crystal	symmetry	case	functional	mean Rh 3d5/2 binding energy with a core hole [eV]	range of the Rh 3d5/2 binding energies over the sites [eV]
CaRhSi2P	I4mm, No. 107	element: Rh	r2SCAN, with a core hole	307.85	0.00
Rh2Al3P	P-4m2, No. 115	element: Rh	r2SCAN, with a core hole	307.20	0.00